Simulation summary

Crystal & Space group & System & Functional & Remark & Highest Γ-point phonon frequency [cm⁻¹] \\
\hline
Ge6S2SeTe3 & No. 12 & - & PET-OMat-S (machine-learned potential) & without LO-TO splitting & 170 \\
C10H24N2NiO6 & C2 & at 3 GPa & r²SCAN+rVV10 & without LO-TO splitting & 3605 \\